Simulation summary

With r2SCAN meta-GGA, we obtain for Hf3Nb5C2N6 (No. 38) ((001) biaxial strain, ε = -1%) a d_max from N to its first coordination shell of 2.348 Å and a strain component in the direction normal to (001) of 0.788 %.

Calculations on SrZrGa2Pb2 (No. 38) with PET-OMat-S (machine-learned potential) yield a GH of 12.95 GPa and an aggregate Young's modulus Y (VRH) of 35.04 GPa.